DFT results

compound, system, method, remark, result
"SiO₂ (amorphous, surface OH: 4.1 nm⁻²)", "band of the O-H stretch of weakly hydrogen-bonded OH bonded to Si (one mode per cell) at the reacting site after the step O-H* + SiHCl3 → O-SiHCl2* + HCl, 1.5 nm² cell", PBEsol, "one small patch, and a learned potential made the glass; the product may have lower forms", mean bond length ⟨r⟩ of the stretching bonds 0.983 angstrom
pristine Ge(001)(2×1), "band of the Ge-H stretch of GeH bonded to three Ge (one mode per cell) at the reacting site after the step Si2H6(g) → Si2H5* + H* (at neighbouring atoms of two dimers in one row (bare Ge and bare Ge)), 2.6 nm² cell", rev-vdW-DF2, the product may have lower forms, mean bond length ⟨r⟩ of the stretching bonds 1.566 angstrom
"Si(100)-(2×1), with one NH2 and one H on each dimer, and every NH2 on the same side of the row", "band of the symmetric N-H stretch of NH2 bonded to Si (the higher in wavenumber of 2 such; one mode per cell) at the reacting site after the step N-H* + MoO2Cl2 → N-MoO2Cl* + HCl, 1.2 nm² cell", rev-vdW-DF2, the product may have lower forms, mean bond length ⟨r⟩ of the stretching bonds 1.022 angstrom
"hydroxylated MgO(111), with 13.1 bridging OH per nm²", "band of the antisymmetric Si-C stretch of CH3 bonded to Si (mixed with the rock of CH3 bonded to Si; one mode per cell) at the reacting site after the step O-H* + SiMe3(NMe2) → O-SiMe3* + HNMe2, 0.9 nm² cell", r2SCAN+rVV10, the product may have lower forms, mean bond length ⟨r⟩ of the stretching bonds 1.890 angstrom; axial component of the bond's Cartesian interatomic force constant 13.3 eV/Å²; relative weight of the specified vibration in the band 60 %
clean Si0.5Ge0.5(001)-2×1, "band of the symmetric Si-H stretch of SiH3 bonded to Si (one mode per cell) at the reacting site after the step SiH4(g) → SiH3* + H* (at the two atoms of one dimer (bare Si and bare Si)), 2.5 nm² cell", r2SCAN+rVV10, the product may have lower forms, mean bond length ⟨r⟩ of the stretching bonds 1.487 angstrom; axial component of the bond's Cartesian interatomic force constant 16.5 eV/Å²
β-Si3N4(0001) with 6.0 NH2 and 6.0 NH per nm², "band of the Si-N stretch of NH2 bonded to Si (mixed with the bend of CH bonded to two C and Hf; motion of the slab's own bonds; one mode per cell) at the reacting site after the step N-H* + Hf(MeCp)2Me(OMe) → N-Hf(MeCp)2(OMe)* + CH4, 1.5 nm² cell", rev-vdW-DF2, the product may have lower forms, mean bond length ⟨r⟩ of the stretching bonds 1.743 angstrom
"(NH₂ + H)/AlN(101̄0) at full coverage (one NH₂ atop each surface Al, one H atop each surface N)", "band of the antisymmetric N-H stretch of weakly hydrogen-bonded NH2 bonded to Al (2 modes per cell) at the reacting site before the step N-H* + SiMe3(NMe2) → N-SiMe3* + HNMe2, 0.9 nm² cell", PBEsol, -, mean bond length ⟨r⟩ of the stretching bonds 1.024 angstrom
bare Ru(0001), "band of the Ru-S stretch of S bonded to C and three Ru (mixed with the skeletal bend at Ru bonded to 9 Ru and S; skeletal bend at S bonded to C and three Ru; the higher in wavenumber of 2 such; one mode per cell) at the reacting site after the step EtSH → SEt* + H* (EtSH dissociates at a bond to H), 1.0 nm² cell", r2SCAN+rVV10, the product may have lower forms, mean bond length ⟨r⟩ of the stretching bonds 2.292 angstrom; axial component of the bond's Cartesian interatomic force constant 7.6 eV/Å²; relative weight of the specified vibration in the band 28 %
hydroxyl-terminated monoclinic HfO₂(1̄11) with 2.3 terminal and 2.3 bridged OH per nm², "band of the O-H stretch of hydrogen-bonded OH bonded to two Hf (2 modes per cell) at the reacting site before the step O-H* + HfBr4 → O-HfBr3* + HBr, 1.3 nm² cell", PBEsol, -, mean bond length ⟨r⟩ of the stretching bonds 1.030 angstrom
"hydroxylated α-Al2O3(0001), with 15.3 bridging OH per nm²", "band of the O-H stretch of hydrogen-bonded OH bonded to two Al (the higher in wavenumber of 2 such; one mode per cell) at the reacting site after the step O-H* + SiMe3(NMe2) → O-SiMe3* + HNMe2, 1.4 nm² cell", r2SCAN+rVV10, the product may have lower forms, mean bond length ⟨r⟩ of the stretching bonds 0.960 angstrom; axial component of the bond's Cartesian interatomic force constant 48.6 eV/Å²; H···O hydrogen-bond length 2.02 angstrom
Cu(111) with no preadsorbed species, "band of the C-C stretch of CH bonded to two C (mixed with the C-C stretch of CH bonded to two C and Cu; the 2nd highest in wavenumber of 3 such; one mode per cell) at the reacting site after the step aniline → NHPh* + H* (aniline dissociates at a bond to H), 0.9 nm² cell", rev-vdW-DF2, the product may have lower forms, mean bond length ⟨r⟩ of the stretching bonds 1.401 angstrom